PdAu4Zn in C2/m was studied in r2SCAN, where its Drude plasma energy ħΩ_p equals 6.85 eV, its RMS Fermi velocity equals 10.8 ×10⁵ m/s, its ρ0λ product equals 11.7 ×10⁻¹⁶ Ω m², its minimum plasma energy ħω_p equals 5.87 eV, its largest principal plasma frequency equals 8.04 eV and its ρλ product along the best axis equals 8.65 ×10⁻¹⁶ Ω m².

Y6Sb5Se in C2/m was studied in r2SCAN+rVV10, where its Drude plasma energy ħΩ_p equals 3.04 eV, its RMS Fermi velocity equals 7.33 ×10⁵ m/s, its ρ0λ product equals 39.4 ×10⁻¹⁶ Ω m², its minimum plasma energy ħω_p equals 2.97 eV, its largest principal plasma frequency equals 3.15 eV and its ρλ product along the best axis equals 36.6 ×10⁻¹⁶ Ω m².

Within r2SCAN, La2Ag3InAl4 in P-4m2 is found to have a Drude plasma energy ħΩ_p of 4.47 eV, an RMS Fermi velocity of 6.55 ×10⁵ m/s, a ρ0λ product of 16.9 ×10⁻¹⁶ Ω m², a minimum plasma energy ħω_p of 3.40 eV, a largest principal plasma frequency of 4.92 eV and a ρλ product along the best axis of 14.0 ×10⁻¹⁶ Ω m².

Sr3Ag4Zn2 in C2/m was studied in r2SCAN, where its Drude plasma energy ħΩ_p equals 4.66 eV, its RMS Fermi velocity equals 6.53 ×10⁵ m/s, its ρ0λ product equals 16.2 ×10⁻¹⁶ Ω m², its minimum plasma energy ħω_p equals 3.74 eV, its largest principal plasma frequency equals 5.21 eV and its ρλ product along the best axis equals 13.0 ×10⁻¹⁶ Ω m².

LaYSbO2 in I4mm was studied in r2SCAN, where its Drude plasma energy ħΩ_p equals 4.38 eV, its RMS Fermi velocity equals 10.3 ×10⁵ m/s, its ρ0λ product equals 26.3 ×10⁻¹⁶ Ω m², its minimum plasma energy ħω_p equals 0.36 eV, its largest principal plasma frequency equals 5.36 eV and its ρλ product along the best axis equals 17.6 ×10⁻¹⁶ Ω m².

Within r2SCAN, AuGaSb in P-1 is found to have a Drude plasma energy ħΩ_p of 5.67 eV, an RMS Fermi velocity of 9.55 ×10⁵ m/s, a ρ0λ product of 15.4 ×10⁻¹⁶ Ω m², a minimum plasma energy ħω_p of 3.82 eV, a largest principal plasma frequency of 6.62 eV and a ρλ product along the best axis of 11.7 ×10⁻¹⁶ Ω m².

Within r2SCAN, Fe3GeC in C2/c is found to have a Drude plasma energy ħΩ_p of 1.38 eV, an RMS Fermi velocity of 2.03 ×10⁵ m/s, a ρ0λ product of 56.4 ×10⁻¹⁶ Ω m², a minimum plasma energy ħω_p of 1.10 eV, a largest principal plasma frequency of 1.56 eV and a ρλ product along the best axis of 44.7 ×10⁻¹⁶ Ω m².

CaLa2Zn2 in P4/mbm was studied in r2SCAN, where its Drude plasma energy ħΩ_p equals 2.58 eV, its RMS Fermi velocity equals 2.96 ×10⁵ m/s, its ρ0λ product equals 25.0 ×10⁻¹⁶ Ω m², its minimum plasma energy ħω_p equals 2.23 eV, its largest principal plasma frequency equals 3.17 eV and its ρλ product along the best axis equals 17.1 ×10⁻¹⁶ Ω m².

Within r2SCAN, Y2TiPt3Si4 in P-4m2 is found to have a Drude plasma energy ħΩ_p of 3.26 eV, an RMS Fermi velocity of 4.82 ×10⁵ m/s, a ρ0λ product of 24.8 ×10⁻¹⁶ Ω m², a minimum plasma energy ħω_p of 1.13 eV, a largest principal plasma frequency of 3.92 eV and a ρλ product along the best axis of 17.6 ×10⁻¹⁶ Ω m².

Within r2SCAN, YbRhB4 in Pbam is found to have a Drude plasma energy ħΩ_p of 1.98 eV, an RMS Fermi velocity of 1.90 ×10⁵ m/s, a ρ0λ product of 25.5 ×10⁻¹⁶ Ω m², a minimum plasma energy ħω_p of 1.77 eV, a largest principal plasma frequency of 2.18 eV and a ρλ product along the best axis of 21.1 ×10⁻¹⁶ Ω m².

Within r2SCAN, V3ZnN in Cmcm is found to have a Drude plasma energy ħΩ_p of 2.07 eV, an RMS Fermi velocity of 2.14 ×10⁵ m/s, a ρ0λ product of 32.1 ×10⁻¹⁶ Ω m², a minimum plasma energy ħω_p of 1.26 eV, a largest principal plasma frequency of 2.44 eV and a ρλ product along the best axis of 25.6 ×10⁻¹⁶ Ω m².

Within r2SCAN, Sc3PtN in Pm-3m is found to have a Drude plasma energy ħΩ_p of 3.57 eV, an RMS Fermi velocity of 3.79 ×10⁵ m/s, a ρ0λ product of 16.0 ×10⁻¹⁶ Ω m² and a spin polarization P of the electric current of -3 %.